K4NiO4 (C2/m, no. 12) by PET-OMat-S (machine-learned potential) (remark: without LO-TO splitting) => highest Γ-point phonon frequency 584 cm^-1
NaYCo4O8 (F-43m), -3% biaxial strain in the (001) plane by PBEsol (remark: doubtful) => hole effective mass (harmonic mean over directions) 6.617 m_e